Simulation summary

DFT (r2SCAN) gives OsKAs (P4/nmm) a theoretical band gap of 0.00 eV. HSEsol gives AlHg₄Tl₂Br₄Cl₅ (P1) an electronic permittivity of 3.72, a lowest optical vibration at Γ of 13 cm⁻¹ and a highest vibration at Γ, with the longitudinal shift of 517 cm⁻¹. r²SCAN+rVV10 predicts that the (111) surface plane of CsCl-type indium monotelluride has a work function of 4.92 eV. r²SCAN+U gives V₂TiCrRbO₈ (Cm) a theoretical least direct gap of 0.87 eV. DFT (r2SCAN) predicts that ordered CdSe₀.₅S₀.₅ (R3m) has a shear modulus of 16 GPa and a Young's modulus of 44 GPa. Boltzmann equation in PET-MAD, on a structure that the potential relaxed and DFT didn't predicts that AgInTeSe (I212121) (temperature: 300) has a mean lattice thermal conductivity at 300 K by the Boltzmann equation in a learned potential of 0.96 W/(m K), a lattice thermal conductivity in its best direction at 300 K by the Boltzmann equation in a learned potential of 1.01 W/(m K), a lattice thermal conductivity in its worst direction at 300 K by the Boltzmann equation in a learned potential of 0.92 W/(m K), a ratio of the best direction's lattice thermal conductivity to the worst's at 300 K by the Boltzmann equation in a learned potential of 1.10, a mean lattice thermal conductivity with one isotope of each element at 300 K by the Boltzmann equation in a learned potential of 0.96 W/(m K) and a mean width of the phonons, as a share of their frequency, at 300 K by the Boltzmann equation in a learned potential of 5.82 %. Boltzmann equation in r²SCAN+U predicts that MoBa₂O₅ (P2₁2₁2₁) (temperature: 300) has a mean lattice thermal conductivity at 300 K by the Boltzmann equation in r2SCAN+U of 1.34 W/(m K), a lattice thermal conductivity in its worst direction at 300 K by the Boltzmann equation in r2SCAN+U of 1.13 W/(m K), a ratio of the best direction's lattice thermal conductivity to the worst's at 300 K by the Boltzmann equation in r2SCAN+U of 1.54, a mean width of the phonons, as a share of their frequency, in r2SCAN+U at 300 K of 3.7 % and a share of the lattice thermal conductivity that is tunnelling between modes in r2SCAN+U at 300 K of 30 %. r²SCAN+rVV10 predicts that the (102) surface plane of IrTe₃ (P2₁/c) has a work function of 4.78 eV. DFT (r2SCAN) predicts that SnRhMgSc (F4̄3m) has a density of 6.81 g/cm³ and a cohesive energy of 4.23 eV/atom. DFT (r2SCAN) gives WVTi₂C₄ (I4̄m2) (remark: the magnetic order is undecided) a largest atomic moment of 0.36 μB, a magnetisation of 0.00 T, a size of the spin polarisation at Fermi level of 0.00 % and a lead of parallel spins over the best other order of -2 meV per magnetic atom. DFT (r2SCAN) gives Zr₆CN₅ (P3̄1m) a formation energy of -1.72 eV per atom. DFT (r2SCAN) predicts that PtCsTe (Pnma) has a bulk modulus of 20 GPa. DFT-LDA predicts that Ga₂BaLiNaO₂N₂ (P2/m) has a theoretical least direct gap of 2.38 eV. DFT (r2SCAN) gives InTeO₃Br (Pmn2₁) a volume of 22.0 Å³ per atom. DFT (r2SCAN) gives Sr2SnO4 (Pbam) a formation energy of -2.61 eV per atom. r²SCAN+U gives TiVO4 (P-421m) a net magnetic moment of 0.00 μB per atom.